{"formula": "Ir7Al3", "sg": "No. 12", "case": "(010) in-plane biaxial strain of +2%, no out-of-plane cell relaxation", "xc": "MS-PBEl", "near-Fermi-level density of states (DOS, window half-width ≈ 0.2 eV) [states/eV per atom]": 0.579}
{"formula": "Cd5ZnS2Te4", "sg": "No. 8", "xc": "SCAN", "remark": "doubtful: it includes the strain energy of another functional's geometry", "formation energy from the elements [eV/atom]": -0.56}
{"formula": "CSi4", "sg": "Imm2", "case": "+3% biaxial strain in the (001) plane", "xc": "PET-MAD-S 1.6 (machine-learned potential)", "strain energy [meV per atom]": 16.94, "average in-plane stress (σ_xx + σ_yy)/2 (tensile > 0) [GPa]": 5.662}
{"formula": "Pt4Ni3PdAu4In4", "sg": "No. 107", "xc": "TM", "near-Fermi-level density of states (DOS, window half-width ≈ 0.4 eV) [states/eV per atom]": 0.414}
{"formula": "Fe3C2", "sg": "No. 63", "xc": "PBEsol", "cell volume per atom [Å³/atom]": 8.3}
{"formula": "HfZrTiSe6", "sg": "No. 149", "case": "biaxial ε_∥ = +1.5%, (0001) plane", "xc": "r2SCAN+D3(BJ)", "cell volume per atom [Å³/atom]": 24.7}
{"formula": "Ba2ZrGeO6", "sg": "No. 123", "case": "33% unlike-species pairs, P4/mmm ordering", "xc": "HSE06", "theoretical bandgap [eV]": 3.48}
{"formula": "Sc3InO6", "sg": "No. 146", "xc": "SevenNet-l3i5 (machine-learned potential)", "elastic stiffness constant C44 [GPa]": 72.25, "VRH Poisson's ratio": 0.316, "longitudinal sound velocity v_l (polycrystalline) [km/s]": 7.470, "transverse elastic wave velocity in the polycrystal [km/s]": 3.874, "Debye temperature from elastic constants [K]": 559.2}
{"formula": "Fe5Ga", "sg": "No. 123", "xc": "PBEsol", "elastic stiffness constant C13 [GPa]": 150.2, "elastic stiffness constant C33 [GPa]": 240.5, "elastic stiffness constant C44 [GPa]": 121.0, "maximum atom-resolved spin moment [μ_B]": 2.277, "VRH Poisson's ratio": 0.285}
{"formula": "BaYMn4P4", "sg": "No. 123", "xc": "PBEsol", "formation energy from the elements [eV/atom]": -0.94}
{"formula": "HfRhIn5", "sg": "No. 123", "case": "under 1 GPa", "xc": "LDA", "cell volume per atom [Å³/atom]": 20.2}
{"formula": "PbBi2S4", "sg": "No. 166", "case": "biaxial ε_∥ = -1%, (0001) plane", "xc": "r2SCAN+rVV10", "theoretical bandgap [eV]": 1.11}